formula; system; functional; remark; mass-weighted displacement ΔQ between the charge states (0/-1) [amu^½ Å]; largest displacement of an atom between the charge states (0/-1) [Å]
monoclinic hafnium dioxide; Lu_Hf, μ_tot(q = 0) = 1 μB, μ_tot(q = -1) = 0 μB; DD-r2SCAN; the same atoms are lower as another defect; 3.29; 0.16